With r2SCAN+rVV10, we obtain for the reaction N-H* + MoF6 → N-MoF5* + HF on TiN(111) slab with NH groups filling all the positions that would continue the N sublattice (simulation cell cross-section 0.93 nm²) a Bader charge of the reacting N atom at the transition state of -1.60 e, a Bader charge of the reacting H atom at the transition state of 0.63 e, a Bader charge of the reacting Mo atom at the transition state of 2.76 e and a Bader charge of the reacting F atom at the transition state of -0.71 e.
With r2SCAN+rVV10, we obtain for the reaction [C6H6N]* + HfCl4 → Cl* + [C6H6N]HfCl3 at a full inhibitor layer of aniline (bound by aniline + OH* → C6H6N* + H2O; 4.6 per nm²) on hydroxyl-covered (-111) face of monoclinic-phase HfO2 with 2.3 singly coordinated and 2.3 bridging OH species per nm² (simulation cell cross-section 1.31 nm²) (remark: an unconfirmed saddle) a Bader charge of the reacting N atom at the transition state of -1.26 e and a Bader charge of the reacting Cl atom at the transition state of -0.72 e.
With r2SCAN+rVV10, we obtain for the reaction N-H* + Ru(EtCp)2 → N-Ru(EtCp)* + EtCpH (Ru(EtCp)2 = bis(ethylcyclopentadienyl)ruthenium) at a full inhibitor layer of pinacolborane (bound by HBpin + H* → BC6H12O2* + H2; 1.7 per nm²) on a-Si3N4 with 4.3 NH2/nm² and 4.3 NH/nm² (simulation cell cross-section 1.16 nm²) (remark: one patch of a glass that a learned potential made; the slab has a lower form) a Bader charge of the reacting N atom at the transition state of -1.61 e, a Bader charge of the reacting H atom at the transition state of 0.28 e, a Bader charge of the reacting Ru atom at the transition state of 0.77 e and a Bader charge of the reacting C atom at the transition state of -0.14 e.
Calculations on the reaction C9H22NO3Si* → C9H21NO3Si + H* at a full inhibitor layer of (3-aminopropyl)triethoxysilane (bound by APTES → SiC9H22NO3* + ½ H2; 1.3 per nm²) on Ru(0001) (clean surface) (simulation cell cross-section 1.57 nm²) with r2SCAN+rVV10 yield a Bader charge of the reacting N atom at the transition state of -1.08 e and a Bader charge of the reacting H atom at the transition state of -0.05 e.
Calculations on the reaction [C4H12NSi]* + CoCp(CO)2 → [C4H12NSi]Co(C5H5)(CO)* + CO (CoCp(CO)2 = dicarbonyl(cyclopentadienyl)cobalt) at a full inhibitor layer of bis(dimethylamino)dimethylsilane (bound by SiMe2(NMe2)2 + H* → SiC4H12N* + C2H7N; 2.1 per nm²), less one molecule per cell, on amorphous SiO2 surface bearing 4.1 OH groups per nm² (simulation cell cross-section 1.45 nm²) with r2SCAN+rVV10 (remark: one patch of a glass that a learned potential made; the reference layer relaxed to a lower form; the slab has a lower form) yield a Bader charge of the reacting N atom at the transition state of -1.44 e, a Bader charge of the reacting Co atom at the transition state of 0.77 e and a Bader charge of the reacting C atom at the transition state of 0.99 e.
Calculations on the reaction [C5H4N]* + Mo(cht)(CO)3 → [C5H4N]Mo(cht)(CO)2* + CO (Mo(cht)(CO)3 = tricarbonyl(cycloheptatriene)molybdenum) at a full inhibitor layer of pyridine (bound by pyridine → C5H4N* + ½ H2; 4.7 per nm²) on bare W(110) (1.48 nm² cell) with r2SCAN+rVV10 (remark: a spectator ligand has slipped on or left its metal; an unconfirmed saddle) yield a Bader charge of the reacting N atom at the transition state of -1.14 e, a Bader charge of the reacting Mo atom at the transition state of 1.31 e and a Bader charge of the reacting C atom at the transition state of 1.15 e.